{"compound": "mu-Ni7Ta6", "method": "MACE-MPA-0 (machine-learned potential)", "formation energy from the elements [eV atom⁻¹]": -0.26}
{"compound": "PbCu3Nb12", "space_group": "Fm-3", "method": "PET-MAD-S 1.6 (machine-learned potential)", "formation energy from the elements [eV atom⁻¹]": 0.09}
{"compound": "Cu6Pt", "space_group": "R-3m", "method": "PET-MAD-S 1.6 (machine-learned potential)", "formation energy from the elements [eV atom⁻¹]": -0.03}
{"compound": "monoclinic bismuth trioxide", "expt.": "formation enthalpy -573.9 kJ/mol, or -1.19 eV/atom", "method": "SevenNet-0 (machine-learned potential)", "formation energy from the elements [eV atom⁻¹]": -1.26}
{"compound": "Cu4Co3Sc2", "space_group": "Fmmm", "method": "PBEsol", "formation energy from the elements [eV atom⁻¹]": -0.24}
{"compound": "BiLa2Te", "space_group": "R-3m", "method": "PBEsol", "formation energy from the elements [eV atom⁻¹]": -1.35}
{"compound": "CDA (CsH2AsO4)", "space_group": "Fdd2", "method": "HSE06", "formation energy from the elements [eV atom⁻¹]": -1.44}
{"compound": "ordered SnS0.5Se1.5", "space_group": "Cm", "method": "PET-OMAD-S (machine-learned potential)", "remark": "doubtful: it includes the strain energy of another functional's geometry", "formation energy from the elements [eV atom⁻¹]": -0.36}